[r²SCAN] Ca2NCl [P63/mmc], neutral Cl-on-N antisite, 32-atom cell: mean radial shift ⟨Δr⟩ of the defect's first neighbours (negative if inward) = 0.214 Å, maximum change in position of a host atom = 0.214 Å
[PBEsol] CaBe2Ge2-type YIr2Si2, neutral antisite yttrium on the iridium sublattice (5-fold site), 30-atom cell: mean radial shift ⟨Δr⟩ of the defect's first neighbours (negative if inward) = 0.338 Å, maximum change in position of a host atom = 0.422 Å
[r²SCAN] Sc3Zr [C2/m, no. 12], neutral vacant zirconium site, 32-atom cell: mean radial shift ⟨Δr⟩ of the defect's first neighbours (negative if inward) = 0.061 Å, maximum change in position of a host atom = 0.087 Å
[r²SCAN] La4Pt3Au [Pmm2, no. 25], neutral antisite platinum on the lanthanum sublattice (next to 7 Pt), 32-atom cell: mean radial shift ⟨Δr⟩ of the defect's first neighbours (negative if inward) = 0.099 Å, maximum change in position of a host atom = 0.493 Å
[r²SCAN] Ti2CoCuAl4 [R-3m], neutral Cu-on-Ti antisite, 32-atom cell: mean radial shift ⟨Δr⟩ of the defect's first neighbours (negative if inward) = -0.081 Å, maximum change in position of a host atom = 0.703 Å
[r²SCAN] RuRh2NiAl4 [Amm2], neutral Al vacancy (site 1 of 2), 32-atom cell: mean radial shift ⟨Δr⟩ of the defect's first neighbours (negative if inward) = -0.004 Å, maximum change in position of a host atom = 0.048 Å
[r²SCAN] Ba2Au3Sn4Bi [P-4m2, no. 115], neutral vacant barium site, 30-atom cell: mean radial shift ⟨Δr⟩ of the defect's first neighbours (negative if inward) = -0.214 Å
[r²SCAN] CuTi4InSe8 [I-4m2, no. 119], neutral antisite indium on the titanium sublattice, 28-atom cell: mean radial shift ⟨Δr⟩ of the defect's first neighbours (negative if inward) = 0.118 Å, maximum change in position of a host atom = 0.219 Å
[PBEsol] BeCdHg6Se8 [P-42m, no. 111], neutral vacant mercury site (site 3 of 3), 32-atom cell: mean radial shift ⟨Δr⟩ of the defect's first neighbours (negative if inward) = -0.207 Å, maximum change in position of a host atom = 0.237 Å
[PBEsol] Ru2CuAl3 [P4/mmm, no. 123], neutral antisite aluminum on the copper sublattice, 24-atom cell: mean radial shift ⟨Δr⟩ of the defect's first neighbours (negative if inward) = 0.023 Å, maximum change in position of a host atom = 0.115 Å
[r²SCAN] Zr4NiSi4 [C2/m, no. 12], neutral vacant zirconium site (next to 3 Ni, 6 Si and 5 Zr), 27-atom cell: mean radial shift ⟨Δr⟩ of the defect's first neighbours (negative if inward) = -0.014 Å, maximum change in position of a host atom = 0.072 Å
[r²SCAN] PtAu2Zn [P4/mmm], neutral Zn-on-Pt antisite, 32-atom cell: mean radial shift ⟨Δr⟩ of the defect's first neighbours (negative if inward) = -0.005 Å, maximum change in position of a host atom = 0.121 Å
[r²SCAN] ZrWN [P4/nmm, no. 129], neutral vacant nitrogen site, 24-atom cell: mean radial shift ⟨Δr⟩ of the defect's first neighbours (negative if inward) = -0.181 Å, maximum change in position of a host atom = 0.464 Å
[r²SCAN] SrCaSi [F-43m, no. 216], neutral vacant strontium site, 24-atom cell: mean radial shift ⟨Δr⟩ of the defect's first neighbours (negative if inward) = 0.087 Å, maximum change in position of a host atom = 0.206 Å
[HSE06] ordered ZnS0.5Se0.5 [Pm, no. 6], neutral vacant sulfur site (site 4 of 4), 32-atom cell: mean radial shift ⟨Δr⟩ of the defect's first neighbours (negative if inward) = -0.072 Å, maximum change in position of a host atom = 0.650 Å
[r²SCAN] TiRuSi [Pnma, no. 62], neutral antisite titanium on the silicon sublattice, 24-atom cell: mean radial shift ⟨Δr⟩ of the defect's first neighbours (negative if inward) = 0.096 Å, maximum change in position of a host atom = 0.229 Å